First-principles data

With r2SCAN+rVV10, we obtain for the strontium palladium bismuth antimonide Sr<sub>2</sub>Pd<sub>3</sub>BiSb<sub>4</sub> [P-4m2] an average imaginary part of the interband relative permittivity (800–2500 nm) of 24.
Calculations on intermetallic V<sub>2</sub>CuSn [P4/mmm] with r²SCAN yield an average imaginary part of the interband relative permittivity (800–2500 nm) of 18.
Calculations on the vanadium manganese boride V<sub>2</sub>MnB<sub>2</sub> [P4/mbm] with r²SCAN yield an average imaginary part of the interband relative permittivity (800–2500 nm) of 46.
Calculations on intermetallic La<sub>6</sub>RuRhPt<sub>2</sub> [R3] with r²SCAN yield an average imaginary part of the interband relative permittivity (800–2500 nm) of 34.